α-quartz silicon dioxide, Va(O)–Al(Si), defect charge of +1 by DFT (r2SCAN) (remark: such values missed their lab check; an unsure alignment) => Si 2p binding energy shift relative to defect-free bulk in the initial-state approximation (single atom 3.3 Å from the defect centre) 0.79 eV, O 1s binding energy shift relative to defect-free bulk in the initial-state approximation (single atom 3.6 Å from the defect centre) -0.05 eV, Si 2p binding energy shift relative to defect-free bulk in the initial-state approximation (single atom 3.8 Å from the defect centre) 0.94 eV, O 1s binding energy shift relative to defect-free bulk in the initial-state approximation (single atom 4.1 Å from the defect centre) 3.42 eV, Si 2p binding energy shift relative to defect-free bulk in the initial-state approximation (single atom 4.2 Å from the defect centre) 0.26 eV, O 1s binding energy shift relative to defect-free bulk in the initial-state approximation (single atom 4.8 Å from the defect centre) 1.16 eV